r2SCAN+rVV10 predicts that the reaction O-Sn(NMe2)3* + H2O → O-Sn(NMe2)2(OH)* + HNMe2 (co-reactant's ligand exchange; following O-H* + Sn(NMe2)4 → O-Sn(NMe2)3* + HNMe2; the grafted Sn is bonded to one O of the surface) on OH-terminated α-cristobalite SiO2(101), 4.9 single SiOH/nm² (1.63 nm² cell) has a lower bound on the transition state's imaginary frequency of 428 cm-1.
r2SCAN+rVV10 predicts that the etch step (*Si)GeHCl2 → *SiH + GeCl2(g) (GeCl2 leaving) on slab of Si(111) whose top-layer atoms are each capped with one H (1.15 nm² cell) has a length of the new Si-H bond in the product of 1.50 Å.
r2SCAN-D4//ωB97X-D3(BJ) predicts that the electron-induced dipolar dissociation of gaseous AsOBr into Br⁻ and AsO⁺ (remark: not checked against measurements) has a thermochemical threshold energy at 0 K of 8.19 eV.
harmonic transition-state theory on RPBE//rev-vdW-DF2 gives the reaction Ru(CH2CHCHCH2)(PhEt)* → Ru(CH2CHCHCH)(PhEt)* + H* on Ru(0001) precovered with 10.1 H per nm² (1.59 nm² cell, PhEt: ethylbenzene) (remark: the barrier may be far too high, as the path may not begin at the reactant's lowest pose; the search may have missed a lower arrangement of the layer; may be too fast, as any rise to the separated fragments isn't counted) a log10 of the forward rate constant in s⁻¹ (200 °C) of 1.0, a log10 of the forward rate constant in s⁻¹ (300 °C) of 3.1, a log10 of the forward rate constant in s⁻¹ (400 °C) of 4.5 and a log10 of the reaction probability per collision from the gas (300 °C, if the layer doesn't block it) of -15.5.